DFT results

With hybrid DFT (HSE06), we obtain for a (100)-oriented film of NbPt (thickness ≈ 9 Å, Ti substituted for the outermost Nb) a computed energy band gap of 0.00 eV.
With DFT-PBEsol, we obtain for a neutral Sb monovacancy (v(Sb)) (6-fold site) in KV3Sb5 (P6/mmm, #191) (relative to the pure elements, supercell of 27 atoms) an E_f of 3.67 eV.